2H-CrS2 [P6_3/mmc], neutral V_Cr defect, 24-atom cell, Cr-rich
functional: r2SCAN+rVV10
remark: doubtful: the cells may be in different spin or electronic states, so their differences needn't come from the stated change
formation energy: 4.53 eV

BiSnAu2 [P-6m2]
functional: GGA-PBEsol
remark: doubtful
mean Fermi velocity: 8.000 10⁵ m/s